According to r2SCAN+rVV10, RbGdTe4 (space group P4/nbm) has a mean energy of the filled tellurium 5s states measured from the valence band edge of -11.34 eV, a 5p orbital population per Te atom (occupied states) of 4.4 and a mean energy of the filled tellurium 5p states measured from the valence band edge of -2.87 eV.

According to r2SCAN+rVV10, K₃Na₃GeI₈ (space group R3̄m) has a mean energy of the filled iodine 5p states measured from the valence band edge of -1.35 eV.

At the r2SCAN+rVV10 level, K₃LaBi₂Te₆ (space group C2/m) shows a mean energy of the filled bismuth 6s states measured from the valence band edge of -10.06 eV, a 6p orbital population per Bi atom (occupied states) of 2.5, a 5s orbital population per Te atom (occupied states) of 1.8, a mean energy of the filled tellurium 5s states measured from the valence band edge of -9.64 eV, a 5p orbital population per Te atom (occupied states) of 4.7 and a mean energy of the filled tellurium 5p states measured from the valence band edge of -1.13 eV.

According to r2SCAN+rVV10, Cs₃PbCd₂Cl₉ (space group P3̄m1) has a mean energy of the filled cadmium 4d states measured from the valence band edge of -7.42 eV, a 3p orbital population per Cl atom (occupied states) of 5.7 and a mean energy of the filled chlorine 3p states measured from the valence band edge of -2.03 eV.

According to r2SCAN+rVV10, KTlHg₂Cl₆ (space group C2/c) has a mean energy of the filled mercury 5d states measured from the valence band edge of -5.57 eV, a 3p orbital population per Cl atom (occupied states) of 5.6 and a mean energy of the filled chlorine 3p states measured from the valence band edge of -1.76 eV.

At the r2SCAN+rVV10 level, PbZnInBr5 (space group C2/c) shows a mean energy of the filled indium 5s states measured from the valence band edge of -1.97 eV, a 5p orbital population per In atom (occupied states) of 0.8, a 4p orbital population per Br atom (occupied states) of 5.5 and a mean energy of the filled bromine 4p states measured from the valence band edge of -2.02 eV.

According to r2SCAN+rVV10, K₃Tl₃HgBr₈ (space group R3̄m) has a mean energy of the filled mercury 5d states measured from the valence band edge of -5.58 eV, a 4p orbital population per Br atom (occupied states) of 5.6 and a mean energy of the filled bromine 4p states measured from the valence band edge of -1.46 eV.

According to r2SCAN+rVV10, Tl₃PuSb₂Te₆ (space group C2/m) has a mean energy of the filled tellurium 5p states measured from the valence band edge of -2.31 eV.

According to r2SCAN+rVV10, Cs₃NaIn₂Br₆ (space group C2/m) has a mean energy of the filled bromine 4p states measured from the valence band edge of -2.03 eV.

At the r2SCAN+U+rVV10 level, Cs₂PbMnBr₆ (space group P3̄m1) shows a mean energy of the filled manganese 3d states measured from the valence band edge of -3.20 eV, a 4p orbital population per Br atom (occupied states) of 5.6 and a mean energy of the filled bromine 4p states measured from the valence band edge of -1.69 eV.

According to r2SCAN+rVV10, CsTl₂InCl₆ (space group R3̄) has a mean energy of the filled indium 5s states measured from the valence band edge of -6.25 eV, a 5p orbital population per In atom (occupied states) of 1.4, a 3p orbital population per Cl atom (occupied states) of 5.5 and a mean energy of the filled chlorine 3p states measured from the valence band edge of -1.46 eV.

At the r2SCAN+rVV10 level, GaCrTe₃ (space group P2₁/m) shows a mean energy of the filled tellurium 5s states measured from the valence band edge of -11.33 eV, a 5p orbital population per Te atom (occupied states) of 4.3 and a mean energy of the filled tellurium 5p states measured from the valence band edge of -2.79 eV.